Compound	Case	Functional	Remark	Result
InGaZnO<sub>4</sub> with an amorphous structure	O atom (bonded to 1 In and 3 Zn; to 1 In and 2 Zn without the defect; 3.10 Å from the defect) at an O vacancy (charge +2; the missing O was bonded to 1 In and 2 Ga; nearest metals In at 2.1 Å, Ga at 2.6 Å, Ga at 2.7 Å, Ga at 2.8 Å and Zn at 3.0 Å)	LAK on r2SCAN geometries	such values missed their lab check; a learned potential made the glass; includes a lasting rearrangement of the glass	oxygen-17 quadrupolar coupling C_Q -3.67 MHz
Ga<sub>2</sub>O<sub>3</sub> with an amorphous structure	O atom (bonded to 3 Ga; 2.70 Å from the defect) at interstitial H (charge -1; as H on metal; nearest metals Ga at 1.6 Å, Ga at 1.9 Å, Ga at 2.8 Å, Ga at 2.9 Å and Ga at 2.9 Å)	r2SCAN meta-GGA	such values missed their lab check; a learned potential made the glass; usually not the lowest form at this charge	oxygen-17 quadrupolar coupling C_Q 4.01 MHz; EFG tensor asymmetry 0.65
amorphous 1:3:2 indium-gallium-zinc oxide	O atom (bonded to 1 In, 2 Ga and 1 Zn; 2.40 Å from the defect) at an O vacancy holding two H (charge +2; as one H on metal and a hydroxyl; the missing O was bonded to 2 In and 1 Ga; nearest metals Ga at 1.9 Å, In at 2.1 Å, In at 2.2 Å, Ga at 3.2 Å and Ga at 3.2 Å)	r2SCAN meta-GGA	such values missed their lab check; a learned potential made the glass	oxygen-17 quadrupolar coupling C_Q -3.43 MHz; EFG tensor asymmetry 0.59
non-crystalline In-Ga oxide of metal composition In:Ga = 2:1	O atom (bonded to 3 In and 1 Ga; 3.87 Å from the defect) at an O vacancy (charge 0; the missing O was bonded to 4 In; nearest metals In at 1.9 Å, In at 2.1 Å, In at 2.2 Å, In at 2.6 Å and In at 3.6 Å)	HSE06 on r2SCAN geometries	such values missed their lab check; a learned potential made the glass; it may ionize in a larger cell	oxygen-17 quadrupolar coupling C_Q -2.08 MHz
amorphous In-Ga-Zn oxide (In:Ga:Zn = 2:1:2)	O atom (bonded to 3 In and 1 Ga at 1.82 to 2.31 Å), defect-free, quenched sample 3	LAK on r2SCAN geometries	such values missed their lab check; a learned potential made the glass	oxygen-17 quadrupolar coupling C_Q -2.23 MHz
amorphous In-Ga-Zn oxide (In:Ga:Zn = 4:2:3)	O atom (bonded to 3 In and 1 Zn; 2.78 Å from the defect) at an O vacancy (charge 0; the missing O was bonded to 2 In and 1 Ga; nearest metals Ga at 1.6 Å, In at 1.8 Å, In at 1.9 Å, In at 3.1 Å and Ga at 3.3 Å)	HSE06 on r2SCAN geometries	such values missed their lab check; a learned potential made the glass	oxygen-17 quadrupolar coupling C_Q -2.52 MHz
non-crystalline In-Ga oxide of metal composition In:Ga = 1:1	O atom (bonded to 2 In and 1 Ga; 2.74 Å from the defect) at interstitial H (charge -1; as a hydroxyl; nearest metals Ga at 2.3 Å, In at 2.5 Å, In at 2.7 Å, In at 2.7 Å and In at 2.9 Å)	LAK on r2SCAN geometries	such values missed their lab check; a learned potential made the glass; metals trap two of the electrons, and in HSE06 such forms are almost never as stable as charge +1	oxygen-17 quadrupolar coupling C_Q 5.24 MHz
amorphous 2:2:1 indium-gallium-zinc oxide	O atom (bonded to 1 In and 2 Ga at 1.83 to 2.33 Å), defect-free, quenched sample 2	r2SCAN meta-GGA	such values missed their lab check; a learned potential made the glass	oxygen-17 quadrupolar coupling C_Q -4.73 MHz; EFG tensor asymmetry 0.49
non-crystalline In-Zn oxide of metal composition In:Zn = 1:3	O atom (bonded to 1 In and 3 Zn; 3.36 Å from the defect) at an O vacancy holding two H (charge +2; as one H on metal and a hydroxyl; the missing O was bonded to 1 In and 3 Zn; nearest metals Zn at 1.9 Å, Zn at 1.9 Å, In at 2.4 Å, Zn at 2.5 Å and Zn at 3.0 Å)	HSE06 on r2SCAN geometries	such values missed their lab check; a learned potential made the glass	oxygen-17 quadrupolar coupling C_Q -1.47 MHz
non-crystalline Ga-Zn oxide of metal composition Ga:Zn = 1:1	O atom (bonded to 2 Ga and 1 Zn at 1.85 to 1.99 Å), defect-free, quenched sample 1	HSE06 on r2SCAN geometries	such values missed their lab check; a learned potential made the glass	oxygen-17 quadrupolar coupling C_Q -5.25 MHz
amorphous 1:2:1 indium-gallium-zinc oxide	O atom (bonded to 2 Ga and 1 Zn; 3.94 Å from the defect) at an O vacancy (charge 0; the missing O was bonded to 1 Ga and 3 Zn; nearest metals Zn at 1.5 Å, Zn at 1.6 Å, Zn at 1.6 Å, Ga at 2.7 Å and In at 3.5 Å)	LAK on r2SCAN geometries	such values missed their lab check; a learned potential made the glass	oxygen-17 quadrupolar coupling C_Q 5.00 MHz
amorphous In-Ga-Zn oxide (In:Ga:Zn = 5:1:3)	O atom (neighbours Ga at 1.80 Å (which has 3 O), Zn at 1.91 Å (4 O), Zn at 1.96 Å (4 O); 2.73 Å from the defect) at an O vacancy holding one H (charge -1; as H on metal; the missing O was bonded to 2 In, 1 Ga and 1 Zn; nearest metals Ga at 2.0 Å, In at 2.2 Å, In at 2.2 Å, Zn at 2.3 Å and In at 3.4 Å)	LAK on r2SCAN geometries	such values missed their lab check; a learned potential made the glass; it may ionize in a larger cell; metals trap two of the electrons, and in HSE06 such forms are almost never as stable as charge +1	oxygen-17 quadrupolar coupling C_Q 4.76 MHz; EFG tensor asymmetry 0.82